When the reaction Ru(acac)2(CO)2* → Ru(CH3C(O)CHC(CH2)O)(acac)(CO)2* + H* on Ru(0001) precovered with 5.7 NH per nm² (1.59 nm² cell, acac: acetylacetonate) is calculated with harmonic transition-state theory on optB88-vdW//rev-vdW-DF2 (remark: the same calculation in rev-vdW-DF2 missed its lab check on clean surfaces' barriers; any barrier to entering the layer is left out; may be too fast, as any rise to the separated fragments isn't counted), the log10 of the reactive uptake coefficient at 300 °C, excluding site blocking by the layer is 0.0. We ran harmonic transition-state theory on r²SCAN+rVV10//rev-vdW-DF2 on the reaction MoH2Cp2* → MoHCp2* + H* on Mo(110) precovered with 11.4 O per nm² (in-plane cell area 1.75 nm²) (remark: the same calculation in rev-vdW-DF2 missed its lab check on clean surfaces' barriers; the layer has a lower arrangement that the search missed; the barrier may be far too high, as the path may not begin at the reactant's lowest pose; the layer rearranges into a higher form than its reference, and a lower one may exist; only an estimate, as no saddle converged; may be too fast, as any rise to the separated fragments isn't counted) and found that its log10 of the reactive uptake coefficient at 300 °C, excluding site blocking by the layer is 0.0. When H loss from adsorbed (CH3)2NNH2 to give CH3N(CH2)NH2* and H* on Ir(111) after preadsorption of 1.9 C5H5 per nm² (in-plane cell area 1.61 nm²) is calculated with harmonic transition-state theory on RPBE//rev-vdW-DF2 (remark: the layer has a lower arrangement that the search missed; any barrier to entering the layer is left out; may be too fast, as any rise to the separated fragments isn't counted), the log10 of the reactive uptake coefficient at 300 °C, excluding site blocking by the layer is -12.6. We ran harmonic transition-state theory on RPBE//rev-vdW-DF2 on the reaction Sc(MeCp)3* → Sc(MeCp)2* + (MeCp)* on Al/Sc-terminated Al3Sc(111) precovered with 2.0 (MeCp) per nm² (in-plane cell area 2.03 nm²) (remark: the barrier may be too high, as the path starts above the reactants' lowest state; the surface itself rearranges; the layer rearranges into a higher form than its reference, and a lower one may exist; any barrier to entering the layer is left out; no saddle, and the path may rise further; may be too fast, as any rise to the separated fragments isn't counted) and found that its log10 of the reactive uptake coefficient at 300 °C, excluding site blocking by the layer is -28.7. We ran harmonic transition-state theory on RPBE//rev-vdW-DF2 on the reaction Mo((CH3)3CN)2(N(CH3)2)2* → Mo((CH3)3CN)2(CH3NCH2)(N(CH3)2)* + H* on Si-terminated tetragonal MoSi2(112) precovered with 19.4 Mo per nm² (in-plane cell area 1.65 nm²) (remark: only an estimate, as no saddle converged; may be too fast, as any rise to the separated fragments isn't counted) and found that its log10 of the reaction probability per gas-surface collision at 300 °C is 0.0. We ran harmonic transition-state theory on optB88-vdW//rev-vdW-DF2 on CH3CH2I(ads) → CH3CHI(ads) + H(ads) on Rh(111) at a Cl precoverage of 6.0 nm⁻² (in-plane cell area 1.01 nm²) (remark: the same calculation in rev-vdW-DF2 missed its lab check on clean surfaces' barriers; any barrier to entering the layer is left out) and found that its log10 of the reactive uptake coefficient at 300 °C, excluding site blocking by the layer is -3.2. When the SiH2I2* → SiHI2* + H* elementary reaction on Si-terminated MnP-type RhSi ((011) facet, axes b < a < c) with an Cl precoverage of 8.8 per nm² (in-plane cell area 1.58 nm²) is calculated with harmonic transition-state theory on rev-vdW-DF2 (remark: this method missed its lab check on clean surfaces' barriers; any barrier to entering the layer is left out; no saddle, and the path may rise further), the log10 of the reactive uptake coefficient at 300 °C, excluding site blocking by the layer is -3.0. We ran harmonic transition-state theory on optB88-vdW//rev-vdW-DF2 on H elimination from the cod ligand, Cu(hfac)(cod)* → Cu(cyclo[CH2CH2CHCHCH2CHCHCH])(hfac)* + H*, on Al-terminated θ-CuAl2(001) at a CH3 precoverage of 3.8 nm⁻² (1.83 nm² cell, cod: 1,5-cyclooctadiene, hfac: hexafluoroacetylacetonate) (remark: the same calculation in rev-vdW-DF2 missed its lab check on clean surfaces' barriers; the surface itself rearranges; the search may have missed a lower arrangement of the layer; may be too fast, as any rise to the separated fragments isn't counted) and found that its log10 of the reactive uptake coefficient at 300 °C, excluding site blocking by the layer is 0.0. When the elementary step SiI3N(C(CH3)(NCH3))(CH3)* → SiI3* + Me-amd* on Ni/Si-terminated NiSi(010), axis setting b < a < c (Me-amd: N,N'-dimethylacetamidinate) is calculated with harmonic transition-state theory on rev-vdW-DF2 (remark: this method missed its lab check on barriers; the path may rise further; only an estimate, as no saddle converged; further bonds break past the saddle), the log10 of the reaction probability per gas-surface collision at 300 °C is 0.0. We ran harmonic transition-state theory on r²SCAN+rVV10//rev-vdW-DF2 on SiHCl3* dissociation to SiHCl2* + Cl* on the Ti5Si3(0001) surface exposing both Si and Ti (remark: the same calculation in rev-vdW-DF2 missed its lab check on barriers; the saddle has no imaginary mode on a rigid slab; run without spin, with rev-vdW-DF2's change with spin added; the program warned about an electronic state; the barrier may be too low, as DFT didn't follow the whole path; it probably has a faster way to split) and found that its log10 of the reaction probability per gas-surface collision at 300 °C is 0.0. We ran harmonic transition-state theory on rev-vdW-DF2 on the reaction Si3H8* → SiH3SiH2* + SiH3* on Si-terminated NiSi2(111) precovered with 1.7 PF3 per nm² (in-plane cell area 1.15 nm²) (remark: this method missed its lab check on clean surfaces' barriers; any barrier to entering the layer is left out; only an estimate, as no saddle converged) and found that its log10 of the reactive uptake coefficient at 300 °C, excluding site blocking by the layer is -6.6. When the reaction SiH3N(CH3)2* → N(CH3)2* + SiH3* on Co/Si-terminated CoSi(100) precovered with 1.9 (Cp) per nm² (1.56 nm² cell) is calculated with harmonic transition-state theory on rev-vdW-DF2 (remark: this method missed its lab check on clean surfaces' barriers; may be too fast, as any rise to the separated fragments isn't counted), the log10 of the reactive uptake coefficient at 300 °C, excluding site blocking by the layer is 0.0. When the reaction Co(iPr-amd)2* → Co(iPr-amd)* + iPr-amd* on Si-terminated CoSi2(111) precovered with 6.1 Co per nm² (1.49 nm² cell, iPr-amd: N,N'-diisopropylacetamidinate) is calculated with harmonic transition-state theory on rev-vdW-DF2 (remark: this method missed its lab check on clean surfaces' barriers; DFT didn't follow the whole path; may be too fast, as any rise to the separated fragments isn't counted), the log10 of the reaction probability per gas-surface collision at 300 °C is 0.0. We ran harmonic transition-state theory on r²SCAN+rVV10//rev-vdW-DF2 on the elementary step IrCl(CO)3* → Ir(CO)3* + Cl* on the Ir-precovered (19.1 per nm²) Si-terminated IrSi(011) surface, axes b < a < c (in-plane cell area 1.57 nm²) (remark: the same calculation in rev-vdW-DF2 missed its lab check on clean surfaces' barriers; may be too fast, as any rise to the separated fragments isn't counted) and found that its log10 of the reaction probability per gas-surface collision at 300 °C is 0.0. When the reaction AlH3(N(CH3)3)* → AlH3* + N(CH3)3* on Al-terminated RuAl(100) precovered with 2.5 (EtCp) per nm² (in-plane cell area 1.61 nm²) is calculated with harmonic transition-state theory on RPBE//rev-vdW-DF2 (remark: the barrier may be too high, as the path starts above the reactants' lowest state; the layer rearranges into a higher form than its reference, and a lower one may exist; the search may have missed a lower arrangement of the layer; any barrier to entering the layer is left out; only an estimate, as no saddle converged; may be too fast, as any rise to the separated fragments isn't counted), the log10 of the reactive uptake coefficient at 300 °C, excluding site blocking by the layer is -11.5. We ran harmonic transition-state theory on RPBE//rev-vdW-DF2 on AlI3(ad) → AlI2(ad) + I(ad) on Al/Co-terminated CoAl(110) precovered with 6.6 × 10¹⁴ Cl atoms/cm² (in-plane cell area 0.91 nm²) (remark: the saddle has no imaginary mode on a rigid slab; the layer rearranges into a higher form than its reference, and a lower one may exist; any barrier to entering the layer is left out; may be too fast, as any rise to the separated fragments isn't counted) and found that its log10 of the reactive uptake coefficient at 300 °C, excluding site blocking by the layer is -16.0. When the dissociation of adsorbed Si3H8 into adsorbed SiH3SiH2SiH2 and H on the Si-terminated C54-TiSi2(111) surface precovered with 10.3 CH3/nm² (in-plane cell area 1.36 nm²) is calculated with harmonic transition-state theory on RPBE//rev-vdW-DF2 (remark: the layer has a lower arrangement that the search missed; the surface itself rearranges; the layer rearranges into a lower form than its reference; may include a further rebuilding of the surface; the barrier may be too low, as DFT didn't follow the whole path), the log10 of the reactive uptake coefficient at 300 °C, excluding site blocking by the layer is -25.2. When the reaction Ni(CH2CHCH2)(Cp)* → Ni(Cp)* + CH2CHCH2* on Ni-terminated δ-Ni2Si(100) (axes b < a < c) precovered with 3.8 Cl per nm² (in-plane cell area 1.05 nm²) is calculated with harmonic transition-state theory on optB88-vdW//rev-vdW-DF2 (remark: the same calculation in rev-vdW-DF2 missed its lab check on clean surfaces' barriers; the barrier may be too high, as the path starts above the reactants' lowest state; the layer rearranges into a higher form than its reference, and a lower one may exist; may be too fast, as any rise to the separated fragments isn't counted), the log10 of the reactive uptake coefficient at 300 °C, excluding site blocking by the layer is 0.0. We ran harmonic transition-state theory on rev-vdW-DF2 on the reaction SiCl4* → SiCl3* + Cl* on Si-terminated tetragonal WSi2(112) precovered with 12.1 O per nm² (1.24 nm² cell) (remark: this method missed its lab check on clean surfaces' barriers; the barrier may be too high, as the path starts above the reactants' lowest state; the surface itself rearranges; the layer rearranges into a higher form than its reference, and a lower one may exist; may include a further rebuilding of the surface; the barrier may be too low, as DFT didn't follow the whole path; may be too fast, as any rise to the separated fragments isn't counted) and found that its log10 of the reactive uptake coefficient at 300 °C, excluding site blocking by the layer is -17.3. We ran harmonic transition-state theory on RPBE//rev-vdW-DF2 on the reaction MoO2Cl2* → MoOCl2* + O* on Si-terminated Mo3Si(110) precovered with 7.4 CH3 per nm² (in-plane cell area 1.35 nm²) (remark: the layer has a lower arrangement that the search missed; the barrier may be far too high, as the path may not begin at the reactant's lowest pose; the layer rearranges into a higher form than its reference, and a lower one may exist; the barrier may be far too high, as the top wasn't joined to the reactant; no saddle, as the path falls straight to the products; may be too fast, as any rise to the separated fragments isn't counted) and found that its log10 of the reactive uptake coefficient at 300 °C, excluding site blocking by the layer is -27.7. We ran harmonic transition-state theory on RPBE//rev-vdW-DF2 on the reaction AlH3(N(CH3)3)* → AlH3* + N(CH3)3* on Al-terminated Al3Ta(110) precovered with 5.7 I per nm² (in-plane cell area 1.4 nm²) (remark: the surface itself rearranges; the layer rearranges into a higher form than its reference, and a lower one may exist; only an estimate, as no saddle converged; may be too fast, as any rise to the separated fragments isn't counted) and found that its log10 of the reactive uptake coefficient at 300 °C, excluding site blocking by the layer is -9.8. When IrCl(CO)3* → IrCl(CO)2* + CO* over IrAl(110) terminated by Al and Ir, CH3CH(CH2)CH3 precoverage 2.0 nm⁻² (in-plane cell area 1.02 nm²) is calculated with harmonic transition-state theory on rev-vdW-DF2 (remark: this method missed its lab check on clean surfaces' barriers; may be too fast, as any rise to the separated fragments isn't counted; further bonds break past the saddle), the log10 of the reactive uptake coefficient at 300 °C, excluding site blocking by the layer is 0.0. We ran harmonic transition-state theory on optB88-vdW//rev-vdW-DF2 on the reaction AlI* → Al* + I* on Al/Rh-terminated RhAl(110) precovered with 8.9 O per nm² (1.01 nm² cell) (remark: the same calculation in rev-vdW-DF2 missed its lab check on clean surfaces' barriers; the surface itself rearranges; may include a further rebuilding of the surface; any barrier to entering the layer is left out) and found that its log10 of the reactive uptake coefficient at 300 °C, excluding site blocking by the layer is 0.0. We ran harmonic transition-state theory on optB88-vdW//rev-vdW-DF2 on the reaction Pt(CH2CHCH2)2* → Pt(CH2CHCH2)* + CH2CHCH2* on Si-terminated PtSi(011) (axes b < a < c) precovered with 15.8 Si per nm² (in-plane cell area 1.58 nm²) (remark: the same calculation in rev-vdW-DF2 missed its lab check on clean surfaces' barriers; the barrier may be far too high, as the path may not begin at the reactant's lowest pose; the surface itself rearranges; the search may have missed a lower arrangement of the layer; may be too fast, as any rise to the separated fragments isn't counted) and found that its log10 of the reaction probability per gas-surface collision at 300 °C is 0.0. We ran harmonic transition-state theory on RPBE//rev-vdW-DF2 on the decomposition of adsorbed SiBr2 to adsorbed SiBr and adsorbed Br on silicon-terminated NbSi2(10-12) with 15.6 preadsorbed silicon atoms per square nanometer (in-plane cell area 1.53 nm²) (remark: the layer has a lower arrangement that the search missed; the surface itself rearranges; the layer is metastable) and found that its log10 of the reaction probability per gas-surface collision at 300 °C is 0.0.